DFT results

When the reaction SiH2Cl2(g) → SiHCl2* + H* (dissociative adsorption) at the two atoms of one dimer (bare Si and bare Si) on clean Si(001)-2×1, calculated in a cell of four dimers (1.18 nm² cell) is calculated with transition-state theory on rev-vdW-DF2//r2SCAN+rVV10 (remark: r2SCAN+rVV10 missed its lab check on barriers; a barrierless path may exist), the log10 of the rate constant of crossing the barrier in s⁻¹ (from the adsorbed state, 800 °C) is 10.8 and the log10 of the rate constant of crossing the barrier in s⁻¹ (from the adsorbed state, 1000 °C) is 11.0.

We ran transition-state theory on RPBE//r2SCAN+rVV10 on the reaction O-ZrCl3* + NH3 → O-ZrCl2(NH2)* + HCl (co-reactant's ligand exchange; following O-H* + ZrCl4 → O-ZrCl3* + HCl; the grafted Zr is bonded to one O and one OH of the surface) on silanol-terminated SiO$_{2}$(101) in the α-cristobalite structure, α$_{OH}$ = 4.9 OH/nm² (single silanols only) (1.63 nm² slab cell) (remark: r2SCAN+rVV10 missed its lab check on barriers; the products lie above the transition state) and found that its log10 of the rate constant of crossing the barrier in s⁻¹ (from the adsorbed state, 400 °C) is 2.2.

We ran transition-state theory on r2SCAN+rVV10 on the reaction PH3(g) → PH2* + H* (dissociative adsorption; PH2 goes to the Si atom and H to the Ge atom) at two bonded surface atoms (bare Si and bare Ge) on otherwise H-covered Si(110) (1.25 nm² cell) (remark: this method missed its lab check on barriers) and found that its log10 of the rate constant of crossing the barrier in s⁻¹ (from the adsorbed state, 800 °C) is 9.7 and its log10 of the rate constant of crossing the barrier in s⁻¹ (from the adsorbed state, 1000 °C) is 10.2.